At the PBEsol on r2SCAN geometries level, vacancy-assisted Nb migration in cubic RhAl (rhodium aluminide) (space group Pm-3m) (on the Rh sublattice, in a pair with one Rh vacancy) shows a m_Nb, lowest-energy state of 0 μ_B.